First-principles data

crystal	space group	method	ΔHf [eV atom⁻¹]
orthorhombic ordered AlTa0.5Nb0.5S4	No. 71	DFT (LDA)	-1.02
tetragonal NiZn4Cu2	No. 139	DFT (r2SCAN)	-0.10